Calculated properties

1. BiCsF$_{6}$Pb in P312, no. 149: r²SCAN (remark: doubtful) hole effective mass (harmonic mean over directions) 2.696 m_e
2. Ca$_{4}$NiPdRh$_{2}$Zn$_{2}$ in Cm, no. 8: GGA-PBEsol longitudinal sound velocity v$_{l}$ (polycrystalline) 4.610 km s⁻¹, transverse elastic wave velocity in the polycrystal 2.400 km s⁻¹, elastic Debye temperature θ$_{D}$ 296.6 K
3. HfS$_{6}$Zr$_{2}$ in R$\bar{3}$, no. 148: optB88-vdW theoretical E$_{g}$ 0.80 eV
4. ordered MgSe$_{0.125}$S$_{0.125}$Te$_{0.75}$ in Pm, no. 6, ε_[010] = -1%, uniaxial: r²SCAN strain energy E$_{s}$ 0.403 meV/atom, applied uniaxial stress (σ > 0 for tension) -0.415 GPa
5. Nb$_{2}$RuTa in F$\bar{4}$3m, no. 216: PET-OMat-S (machine-learned potential) atomic volume 16.9 A^3/atom
6. Au$_{4}$Pt in I4/m, no. 87, -0.75% isotropic strain within the (100) plane: GGA-PBEsol minimum optical phonon frequency ω$_{min}$ at the Γ point (imaginary modes negative) 83.78 cm⁻¹
7. Cd3HgTe4 in Amm2: HSE ΔH$_{f}$ -0.48 eV per atom
8. In$_{2}$O$_{6}$ScY in P1, no. 1: GGA-PBEsol atomic volume 13.2 A^3/atom